{"formula": "Mo3Si", "sg": "Pm-3n", "case": "rhenium dopant on a silicon site (Re_{Si})", "xc": "r²SCAN", "remark": "not checked against measurements", "dissolution energy of Re with elemental bulk Re and Si as reference states [eV]": 2.03}
{"formula": "amorphous Al3O3N network", "case": "one N2 molecule, site of lowest insertion energy in one supercell, nearest atom of the unperturbed glass 2.08 Å from its center, tightest contact N–O 2.34 Å", "xc": "PBE0-D3(BJ) on r2SCAN+rVV10 geometries", "remark": "not checked against measurements; a learned potential made the glass; for the intact gas, which may also react with the glass", "ΔE_sol (free gas → dissolved state, negative if exothermic) [eV]": 1.80}
{"formula": "TaB2", "sg": "P6/mmm", "case": "O trapped at a vacancy of B, O next to 1 B, including the vacancy's formation, O taken from H2O with release of H2, removed B referred to the pure element", "xc": "PBEsol on rescaled r2SCAN geometries", "remark": "not checked against measurements; the real crystal is probably full of vacancies, unlike this ideal one", "heat of solution without zero-point correction [eV]": 3.25, "solution energy including r2SCAN zero-point energy [eV]": 3.06}
{"formula": "TiAlN2", "sg": "I4_1/amd", "case": "osmium dopant on a nitrogen site (Os_{N}), atomically ordered alloy", "xc": "PBEsol on r2SCAN geometries", "remark": "not checked against measurements", "E_sol(Os) vs. bulk Os and N2 [eV]": 10.24}
{"formula": "HfB2", "sg": "P6/mmm", "case": "Sn on B's site, rich limits set by the pure elements or spontaneous vacancies, ignoring other compounds", "xc": "RPBE on r2SCAN geometries", "remark": "not checked against measurements; may not be converged with the cell's size", "dissolution energy of Sn from bulk Sn (Hf-rich) [eV]": 6.48, "dissolution energy of Sn from bulk Sn (B-rich) [eV]": 7.95}
{"formula": "one Y atom dissolved in the fluorosilicate dielectric (SiOF) with 7% F", "case": "charge q = +1, EF − E_VBM = Eg/2, mean of the per-cell minimum-energy sites", "xc": "PBEsol on r2SCAN geometries", "remark": "not checked against measurements; the glass is a bond-switching model", "heat of solution relative to bulk Y [eV]": -1.15, "solution energy referenced to the isolated Y atom [eV]": -5.76}
{"formula": "ZrSi2", "sg": "Cmcm", "case": "gold dopant on a silicon site (Au_{Si}), energetically preferred site among the inequivalent ones", "xc": "PBEsol on r2SCAN geometries", "remark": "not checked against measurements", "dissolution energy of Au with elemental bulk Au and Si as reference states [eV]": -0.06}
{"formula": "added Pd atom in a-Ni50Zr50", "case": "seeded in the largest open-volume sites and relaxed, site-averaged", "xc": "r²SCAN", "remark": "not checked against measurements; a learned potential made the glass", "heat of solution relative to bulk Pd [eV]": -0.80, "solution energy at the saddle point of the lowest-barrier hop, relative to bulk Pd [eV]": 0.20}
{"formula": "V2AlC", "sg": "P6_3/mmc", "case": "platinum interstitial defect (Pt_{i})", "xc": "PBEsol on r2SCAN geometries", "remark": "not checked against measurements", "dissolution energy of Pt, referenced to bulk Pt [eV]": 1.78}
{"formula": "added In atom in a-La2Si2O7", "case": "charge q = +1, EF − E_VBM = Eg/2, mean of the per-cell minimum-energy sites", "xc": "PBEsol on r2SCAN geometries", "remark": "not checked against measurements; a learned potential made the glass", "heat of solution relative to bulk In [eV]": 0.57, "solution energy referenced to the isolated In atom [eV]": -2.15}
{"formula": "Re", "sg": "P63/mmc", "case": "Rh on Re's site", "xc": "r²SCAN", "remark": "not checked against measurements", "dissolution energy of Rh, referenced to bulk Rh [eV]": -0.55}
{"formula": "Pd2Si", "sg": "P-62m", "case": "Pt on Si's site, the lowest of the inequivalent sites", "xc": "optB86b-vdW on r2SCAN geometries", "remark": "not checked against measurements", "dissolution energy of Pt with elemental bulk Pt and Si as reference states [eV]": 2.09}